Calculated properties

PBEsol+DMFT gives cubic NbCu₇ (Fm3̄m, no. 225) (biaxially strained by -1.6% in the (001) plane) a theoretical energy band gap of 0.00 eV.